Hf$_{3}$Zr$_{3}$CrBi$_{2}$ (No. 189) by r2SCAN -> saturation magnetization 0.15 T, spin polarization ratio at the Fermi level 20 %
CuZnF$_{6}$ (No. 148) by r2SCAN -> saturation magnetization 0.13 T, spin polarization ratio at the Fermi level 100 %
NiCrTiS$_{4}$ (No. 74) by r2SCAN -> saturation magnetization 0.19 T, spin polarization ratio at the Fermi level 76 %
Ba$_{3}$CdRuO$_{6}$ (No. 167) by r2SCAN -> saturation magnetization 0.13 T
Yb$_{2}$GeSe$_{4}$ (No. 11) by r2SCAN+rVV10 -> saturation magnetization 0.004 T, spin polarization ratio at the Fermi level -33 %
Y$_{4}$In$_{2}$O (No. 11) by r2SCAN -> saturation magnetization 0.016 T, spin polarization ratio at the Fermi level 32 %
Tl$_{3}$Y$_{2}$PuSe$_{6}$ (No. 12) by r2SCAN+rVV10 -> saturation magnetization 0.17 T
La$_{5}$In$_{2}$Bi (No. 140) by r2SCAN -> saturation magnetization 0.005 T, spin polarization ratio at the Fermi level 7 %
Cu$_{2}$CrF$_{6}$ (No. 58) by r2SCAN+U -> saturation magnetization 0.20 T, spin polarization ratio at the Fermi level 100 %
Sr$_{5}$Si$_{3}$ (No. 140) by r2SCAN -> saturation magnetization 0.009 T, spin polarization ratio at the Fermi level 29 %
K$_{2}$NiRhF$_{6}$ (No. 139) by r2SCAN+U -> saturation magnetization 0.083 T
Sr$_{6}$CuGa (No. 38) by r2SCAN -> saturation magnetization 0.017 T, spin polarization ratio at the Fermi level 11 %
C9H12CuN2O7 (P-1) by r2SCAN+rVV10 -> saturation magnetization 0.041 T
Hf$_{2}$VMn$_{3}$ (No. 166) by r2SCAN -> saturation magnetization 0.46 T, spin polarization ratio at the Fermi level -31 %
K$_{2}$PaU$_{3}$O$_{12}$ (No. 166) by r2SCAN -> saturation magnetization 0.033 T, spin polarization ratio at the Fermi level 100 %
BaCuInF$_{7}$ (No. 15) by r2SCAN+U -> saturation magnetization 0.082 T
SrCoSi2 (R-3m) by r2SCAN -> saturation magnetization 0.14 T, spin polarization ratio at the Fermi level -39 %
Fe$_{3}$Pt$_{2}$ (No. 123) by r2SCAN -> saturation magnetization 1.72 T, spin polarization ratio at the Fermi level -60 %
Sc$_{8}$IrAg$_{2}$ (No. 12) by r2SCAN -> saturation magnetization 0.040 T, spin polarization ratio at the Fermi level 44 %
U2AmO6 (P2) by r2SCAN+U -> saturation magnetization 0.86 T
Ni3Pt4In (Pmma) by r2SCAN -> saturation magnetization 0.36 T, spin polarization ratio at the Fermi level -51 %
CuMg$_{2}$Ta$_{2}$O$_{8}$ (No. 15) by r2SCAN -> saturation magnetization 0.081 T
ZnNiMnTe3 (P21/m) by r2SCAN+rVV10 -> saturation magnetization 0.27 T, spin polarization ratio at the Fermi level 44 %
AgMnIn$_{2}$Se$_{4}$ (No. 42) by r2SCAN+rVV10 -> saturation magnetization 0.26 T, spin polarization ratio at the Fermi level -7 %
AlAm3S6 (Cmc21) by r2SCAN -> saturation magnetization 0.87 T, spin polarization ratio at the Fermi level 100 %
RbPuCl5 (C2/c) by r2SCAN+rVV10 -> saturation magnetization 0.22 T
K$_{2}$TlMoF$_{6}$ (No. 14) by r2SCAN+U -> saturation magnetization 0.19 T
Cu2MnGaTe4 (I-42m) by r2SCAN+rVV10 -> saturation magnetization 0.22 T, spin polarization ratio at the Fermi level 94 %
TlCu2SnF8 (P-1) by r2SCAN -> saturation magnetization 0.064 T
Mn$_{3}$Co (No. 63) by r2SCAN -> saturation magnetization 1.01 T, spin polarization ratio at the Fermi level -6 %
Rh$_{3}$Pt$_{4}$ (No. 71) by r2SCAN -> saturation magnetization 0.35 T, spin polarization ratio at the Fermi level 20 %
TiVAl$_{6}$ (No. 123) by r2SCAN -> saturation magnetization 0.21 T, spin polarization ratio at the Fermi level 35 %